1. Hf2PtS3Se3, neutral S vacancy (site 1 of 3) in a sheet, 27-atom cell: PBEsol ionization energy 5.61 eV
2. (11-20)-oriented WTaC2 surface (space group #187), 5.9 Å film: HSE06 calculated band gap 0.00 eV
3. (1 0 1)-oriented Fe2CaSi2 surface (space group #139), 7.2 Å film: HSE06 (remark: doubtful: it includes the strain energy of another functional's geometry) surface energy 1.47 J/m2
4. CrSi2-type NbGe2, neutral Ge-on-Nb antisite defect, 27-atom cell: r²SCAN+D3(BJ)-ATM density of states within about 0.4 eV of the Fermi level 0.342 states/eV per atom
5. (11-20)-oriented PdCoSi4 surface (space group #166), 7.7 Å film: optB88-vdW work function 4.94 eV
6. Mo5W2C7 (space group #187): r²SCAN+SOC density of states within about 0.4 eV of the Fermi level 0.197 states/eV per atom
7. ordered SnS1.5Se0.5 (space group #2), 2D slab, 2 layers: r²SCAN+D3(BJ) mean electron effective mass 0.35 m_e
8. YbLiO2, thin film exposing the (001) face, about 7 Å thick, with Fe for the outermost Yb: PBEsol (remark: doubtful) density of states within about 0.2 eV of the Fermi level 0.637 states/eV per atom, spin polarisation near the Fermi level 84.54 %
9. ordered Cd0.5Hg0.5Te (space group #152), neutral Te-site vacancy, 36-atom cell, from the pure elements: PBEsol formation energy 1.10 eV
10. CuSiO3 (space group #51), Pt incorporated on the Cu sublattice, 1 in 6: r²SCAN+rVV10 (remark: not the ground state) net spin moment of the cell 5 μB, largest spin moment on one atom 0.729 μB
11. IrTiO4 (space group #109): PBEsol elastic constant C33 334.7 GPa, elastic constant C44 102.4 GPa, Poisson's ratio (Hill average) 0.351, longitudinal speed of sound in a polycrystal 6.835 km/s, transverse speed of sound in a polycrystal 3.276 km/s, elastic Debye temperature 500.7 K
12. YMg2As2, thin film exposing the (11-20) face, about 11 Å thick (on the ordered crystal's own axes): TASK calculated band gap 0.00 eV
13. SnInSb (space group #156), Mg incorporated on the In sublattice, 1 in 9: HSE06 (remark: doubtful: it includes the strain energy of another functional's geometry) substitution energy -0.27 eV
14. MgCu2SiS4 (space group Pmn21), Lu substituting for Mg, 1 in 4: SOGGA11 substitution energy 0.07 eV
15. CsSrCl3 (space group P4/mbm): r²SCAN+D3(BJ) (remark: doubtful: it includes the strain energy of another functional's geometry) formation energy -2.68 eV/atom
16. (11-20)-oriented GaTi2C MAX phase surface (space group #194), 4.6 Å film: PBEsol density of states within about 0.2 eV of the Fermi level 0.759 states/eV per atom
17. SnY5S4 (space group #87), Br incorporated on the S sublattice, 1 in 12: mBEEF density of states within about 0.4 eV of the Fermi level 0.392 states/eV per atom
18. HfO2 (space group P42/nmc), Fe substituting for Hf, 1 in 16: r²SCAN+rVV10 net spin moment of the cell 4 μB, largest spin moment on one atom 3.240 μB
19. (1 0 1)-oriented Mn4Cr3 surface (space group #139), 8.2 Å film: v2-sregTM work function 4.35 eV
20. IrYGe (space group #62), neutral Ir-site vacancy, 24-atom cell: BEEF-vdW density of states within about 0.4 eV of the Fermi level 0.504 states/eV per atom
21. ordered Cd0.5Hg0.5S0.25Te0.75 (space group #25), neutral Cd-site vacancy (next to 2 S and 2 Te), 32-atom cell, from the pure elements: SOGGA (remark: doubtful: it includes the strain energy of another functional's geometry) formation energy 2.54 eV
22. (1 1 0)-oriented Mn2CrC surface (space group #63), 7.6 Å film: PBEsol (remark: doubtful) mean distance to the nearest neighbour 2.017 Å, distance between the film's outermost nuclei 7.238 Å, shortest distance between two atoms 1.966 Å
23. GeSi2C2Sn (space group P63mc): HSE03 (remark: doubtful) density of states within about 0.4 eV of the Fermi level 0.094 states/eV per atom
24. BiMg2KRbSb (space group #44): mBEEF energy of mixing from RbKMg2Bi2 and RbKMg2Sb2 in the P4mm structure 2.564 meV/atom
25. NaCl-type HfC, neutral Hf-site vacancy, 54-atom cell, C-rich: r2SCAN (remark: doubtful: the cell's symmetry or starting geometry may have kept it from a lower structure) formation energy 7.58 eV
26. Ga8Te3Se5 (space group Cm): HSE06+D3 volume 27.1 Å³/atom
27. CaSr2O3 (space group #164): HSE06 volume 16.0 Å³/atom
28. HfNbSn (space group I4/mmm), (001) surface, 15.2 Å film: LDA work function 4.36 eV
29. SnHgSe2 (space group R3m), sheet, 1 layer: HISS calculated smallest direct gap 0.983 eV
30. Al2Mo3NbC2 (space group #156), neutral Al-on-Mo antisite defect (site 3 of 3), 32-atom cell, from the pure elements: revTPSS (remark: doubtful: it includes the strain energy of another functional's geometry) formation energy 0.96 eV
31. HgZn5S3Se3 (space group Pmm2), neutral Hg-on-S antisite (site 3 of 3), 24-atom cell, from the pure elements: PBEsol formation energy 2.58 eV
32. HfZr2TiS4O4 (space group C2): evGW0@r²SCAN calculated band gap 1.88 eV